{"formula": "NiCuSn2", "sg": "P-3m1", "xc": "r2SCAN meta-GGA", "atomic volume [Å³ per atom]": 18}